Calculated properties

With r2SCAN, we obtain for a neutral Y-on-La antisite (site 3 of 5) in ScY$_{3}$La$_{12}$ (P4/mmm) (relative to the pure elements, supercell of 32 atoms) an energy of formation of 0.1 eV.
With r2SCAN+SOC, we obtain for a neutral Cu vacancy defect (site 1 of 4) in In$_{3}$Cu$_{8}$Hf (P3m1) (relative to the pure elements, supercell of 36 atoms) (remark: doubtful: it includes the strain energy of another functional's geometry) an energy of formation of 1.1 eV.
Calculations on a neutral Al vacancy (site 1 of 2) in ScInAl2N4 (Pmm2) (32-atom cell, from the pure elements) with LDA (remark: doubtful: it includes the strain energy of another functional's geometry) yield an energy of formation of 7.7 eV.
Calculations on a neutral Ga vacancy defect (site 3 of 3) in Ga$_{4}$ZnAu$_{3}$La$_{2}$ (P-4m2) (relative to the pure elements, supercell of 30 atoms) with PBEsol yield an energy of formation of 1.8 eV.
Calculations on a neutral Br vacancy in BaBr2F8 (I-4) (44-atom cell, from the pure elements) with HSE06 (remark: doubtful: it includes the strain energy of another functional's geometry) yield an energy of formation of 5.5 eV.
Calculations on a neutral F vacancy defect in PbBaF$_{6}$ (R-3m) (relative to the pure elements, supercell of 24 atoms) with HSE06 yield an energy of formation of 2.9 eV.
With PBEsol, we obtain for a neutral Ir vacancy defect (site 1 of 3) in Al$_{4}$GaIr$_{5}$ (P4/mmm) (relative to the pure elements, supercell of 40 atoms) an energy of formation of 1.4 eV.
With PBEsol+D3(BJ), we obtain for a neutral native Al interstitial in Al$_{2}$CaSe$_{4}$ (Cccm) (relative to the pure elements, supercell of 28 atoms) (remark: doubtful: it includes the strain energy of another functional's geometry) an energy of formation of 2.2 eV.